Computed values

fluorine [No. 12] by r2SCAN-L (remark: doubtful) → directional harmonic mean hole mass ⟨1/mh*⟩⁻¹ 4.050 mₑ
NbTiSr2O6 [No. 12] by BLYP → mean atomic volume 13 Å³ per atom
Ru2VTi3Si4 [No. 38] by vdW-DF → density of states within about 0.2 eV of the Fermi energy 0.656 states/eV per atom, spin polarization near the Fermi level 5.94 %, largest atomic spin magnetic moment 0.899 μ_B
FeRbO6I [No. 149], pressurized to 10 GPa by HLE17 → magnetic moment 0.2 μB per atom
AuPbTeF [P4/nmm] by r2SCAN meta-GGA → ΔEf -1.0 eV/atom
SnCu3 [No. 139] by RPA@r2SCAN → ΔEf 0.0 eV/atom [expt.: SnCu3 (ε): formation enthalpy -33 kJ/mol (298 K)]
La4NiPdN4 [Cmmm], +3.6% biaxial strain in the (001) plane by r2SCAN meta-GGA (remark: doubtful: the average over energy may be far from the value at the Fermi level itself, and can even change the other way) → density of states within about 0.2 eV of the Fermi energy 0.176 states/eV per atom
nickel metavanadate [No. 65] by SevenNet-0 (machine-learned potential) → lowest optical-branch frequency at the BZ center (negative for an imaginary mode) -198.6 cm^-1
ordered Mg0.25Cd0.25Zn0.5O [No. 121] by MACE-MPA-0 (machine-learned potential) (remark: without LO-TO splitting) → top zone-centre optical mode 499 cm^-1
Rh5AgNi [No. 160], at the lattice parameters of NiAgCu5 by r2SCAN meta-GGA → calculated band gap 0.0 eV
C2H18HgN2O12S2 [P-1], at 1 GPa by r2SCAN+D3(BJ) → unit-cell edge length a 6.867 Å, b-axis lattice constant 7.190 Å, c 7.316 Å, ρ 2.715 g/cm3, mean nearest-neighbor separation 1.181 Å, ⟨d⟩ from the Hg site to its 6 NNs 2.350 Å
SnAg2BaSi [No. 107] by HSE06 hybrid DFT → calculated band gap 0.0 eV
As5P, 2D slab by DFT (PBEsol) (remark: doubtful: the gap is so narrow that the bands may be inverted) → electron effective mass m* 0.21 mₑ
InFeO4 [No. 14], at the lattice parameters of RuInO4 by DFT (PBEsol) → density of states within about 0.4 eV of the Fermi energy 0.319 states/eV per atom, spin polarization near the Fermi level -23.27 %, largest atomic spin magnetic moment 2.220 μ_B
Cs6OSe2 [No. 164], pressurized to 1 GPa by mBEEF → mean atomic volume 38 Å³ per atom
In7Pt [No. 225] by MACE-MPA-0 (machine-learned potential) → lowest optical-branch frequency at the BZ center (negative for an imaginary mode) -46.74 cm^-1
Ni9MoSb2 [No. 123] by r2SCAN meta-GGA → mean atomic volume 12 Å³ per atom
Ta6PbC3Ge4 [No. 160] by DFT (PBEsol) → density of states within about 0.4 eV of the Fermi energy 0.708 states/eV per atom
SnZrSe2Te2 [No. 164] by rev-vdW-DF2 → density of states within about 0.2 eV of the Fermi energy 0.377 states/eV per atom
GaHgTiMg [No. 47] by DFT-LDA → ΔEf -0.3 eV/atom
C7H3ClN2O2 [No. 2], ε_[010] = -0.8%, uniaxial by HSE06+D3 → calculated band gap 3.9 eV
ordered PbS0.25Se0.5Te0.25 [No. 69] by r2SCAN meta-GGA → mean atomic volume 30 Å³ per atom
Au2PBi [No. 122], at the lattice parameters of In2PBi by SCAN+rVV10 → density of states within about 0.2 eV of the Fermi energy 0.808 states/eV per atom
CaSbNO2 [No. 140] by r2SCAN meta-GGA → electron effective mass m* 0.27 mₑ